| Formula | Case | Method | Remark | log₁₀ of the Arrhenius prefactor for the surface reaction starting from the adsorbed state, in s⁻¹, at 250 °C | log10(k/s⁻¹) from the adsorbed state at 250 °C |
|---|---|---|---|---|---|
| amorphous InGaZnO₄ with 6.9 OH per 100 Å² of surface | reaction HfCl4 → HfCl3* + Cl* at a full inhibitor layer of aniline (bound by aniline + OH* → C6H6N* + H2O; 4.3 per nm²), 1.16 nm² periodic slab, gas held at 10 Pa | transition-state theory on r²SCAN+rVV10 | not checked against measurements; an unconfirmed saddle; one patch of a glass that a learned potential made; the slab has a lower form; with estimated vibrations | 10.6 | -3.9 |